DFT results

At the G0W0 with the Bethe-Salpeter equation (from r2SCAN) level, disodium selenate [P21/c, No. 14] shows an energy of the lowest direct exciton by G0W0 and the Bethe-Salpeter equation of 3.60 eV and a binding energy of the lowest singlet exciton on G0W0's levels of 1.16 eV.
At the DD-r2SCANH level, Al2BeN4Si [Pmn21, No. 31] shows a calculated band gap of 7.46 eV.
At the r2SCAN+U level, LiV(PO4)F [P-1] shows a density of 3.27 g/cm³ and an energy above competing phases of -14 meV/atom.
According to PBEsol, AlHf4N3 [P63/mmc, No. 194] (wavelength: 555, thickness: 200) has a least plasma energy over polarisations of 2.79 eV, a ratio of the second-greatest to the greatest of the three principal plasma energies of 0.92, a reflectance at 555 nm of 66 %, a plasmonic quality −ε1/ε2 at 555 nm of 0.44, a lightness L* of 84.7 and a redness a* of -6.
At the the Bethe-Salpeter equation (on r2SCAN's bands) level, Ba4O5Sr [I4/m, No. 87] shows a binding energy of the lowest singlet exciton by the Bethe-Salpeter equation of 0.361 eV, a height of the lowest singlet exciton above the lowest triplet of 7.4 meV, a best-polarised oscillator strength of the first bright exciton of 0.3 per nm³, a total oscillator strength of the first bright exciton of 0.22 per nm³ and a height of the first bright exciton above the lowest singlet of 101 meV.
According to HSE06, of the electrons alone, at long wavelengths, potassium orthomolybdate [C2/m, No. 12] has a birefringence of 0.008 and a refractive index of 1.574.
According to r2SCAN, the (221) surface of YbPd [Pm-3m] has a surface energy of 1.08 J/m².
According to HSE06, stannite CdCu2SiTe4 [I-42m, No. 121] has a calculated band gap of 1.32 eV.